Simulation summary

Crystal; Symmetry; System; Method; Remark; Result
Ti23MoN25Br12F11; Pmm2; -; r²SCAN+rVV10; -; "shear modulus 31 GPa; modulus of elasticity 75 GPa"
Nb3Sb3O13; Cm; -; DFT-HSE06; -; calculated Eg 4.0 eV
Cs12Cd13Te22; P2; -; r²SCAN+rVV10; -; calculated Eg 0.0 eV
GaRh3O6; R-3; -; DFT-r2SCAN; -; formation enthalpy -1.2 eV/atom
PtSnO4; Pmn21; -; DFT-r2SCAN; -; bulk modulus 212 GPa
Ir2Be3; I4/mmm; -; DFT-PBEsol; -; magnetic moment per atom 0.0 Bohr magnetons per atom
AcIn3; P63/mmc; -; r²SCAN+rVV10; -; magnetic moment per atom 0.0 Bohr magnetons per atom
Ca2ZrN2; R-3m; -; r²SCAN+rVV10; -; "plasma energy (minimum over polarisation directions) 1.31 eV; second-highest principal plasma energy divided by the highest 1; planar-surface αs 54 %; visible light transmittance of a film 10 nm thick 64 %; localized surface plasmon resonance quality factor −ε1/ε2 at 1064 nm 1.19; power reflection coefficient at 1064 nm 65 %"
Zn2CoS3; I-4m2; temperature: 300; Boltzmann equation in r²SCAN+rVV10; -; "mean relative spectral width of the phonon modes at 300 K from Boltzmann transport theory at the r²SCAN level 1.27 %; Wigner coherence term as a fraction of the total lattice thermal conductivity at 300 K (r2SCAN, Boltzmann transport) 0.39 %"
GaHfNbO6; Pna21; -; DFT-HSE06; -; calculated Eg 5.1 eV
Sn2TeS; Pmn21; temperature: 300; r²SCAN+rVV10; -; lattice thermal conductivity along [001] at 300 K obtained by solving the BTE with r2SCAN force constants 1.04 W/m-K
HgBeTe2; I-42d; carriers: holes; full matrix elements in PBEsol, on HSE06's bands; -; hole mobility calculated with full matrix elements 130 cm2/V·s
Mg15Ti2O14NF4; P-3m1; -; DFT-r2SCAN; -; magnetic moment per atom 0.0 Bohr magnetons per atom
Bi6O6TeBr4; I4/mmm; -; DFT-HSE06; -; magnetic moment per atom 0.0 Bohr magnetons per atom
MgZr2N3; P-3m1; -; DFT-r2SCAN; -; "density ρ 5.91 g/cm3; energy relative to competing phases 38 meV/atom; atomization energy per atom 6.28 eV/atom; D(EF) 0.18 per eV per atom"
NaBaAsSe3; P-3; -; r²SCAN+D3; -; "shear modulus 9 GPa; modulus of elasticity 25 GPa"
Ta3W4GeSi13; I4mm; -; r²SCAN+rVV10; -; formation enthalpy -0.3 eV/atom
SrTiPd2Bi2; R3m; -; DFT-r2SCAN; -; "density ρ 8.51 g/cm3; atomization energy per atom 3.82 eV/atom; D(EF) 0.103 per eV per atom"
behierite (TaBO4); -; temperature: 300; DFT-PBEsol; -; "largest principal value of the PBEsol BTE lattice thermal conductivity tensor at 300 K 52.13 W/m-K; directionally averaged isotopically pure lattice thermal conductivity κ_lat at 300 K from the Boltzmann transport equation with the PBEsol functional 46.31 W/m-K; PBEsol-BTE ratio of four-phonon to total scattering for heat-transporting modes at T = 300 K 2.4 %; thermal-conductivity-weighted median phonon mean free path Λ50 at 300 K (Boltzmann transport, PBEsol) 198.5 nm; PBEsol lattice thermal conductivity κa at T = 300 K from the Peierls–Boltzmann equation 43.18 W/m-K; κL along b at 300 K (BTE, PBEsol) 43.18 W/m-K"
ReRu3Si4; Im-3m; -; DFT-r2SCAN; -; "density ρ 9.99 g/cm3; energy relative to competing phases 53 meV/atom; atomization energy per atom 6.17 eV/atom; D(EF) 0.35 per eV per atom"
La3AlTiS7; P63; -; r²SCAN with independent particles and HSE06's gap, where absorption reaches 1 per μm; by direct transitions alone, 0.04 eV above the indirect gap; photon energy at α = 1 × 10⁴ cm⁻¹ 1.29 eV
Pb12Bi2Se15; R-3m; -; HSE06 with spin-orbit coupling where it matters, at 300 K; -; m*_DOS,e (HSE06) 0.73 m_0
(10-11)-oriented RhAlSi6 surface; R-3; -; DFT-r2SCAN; -; surface energy 1.4 J/m²
NaAl4W3Re4O27; P21; -; DFT-r2SCAN; -; volume per atom 13 Å^3/atom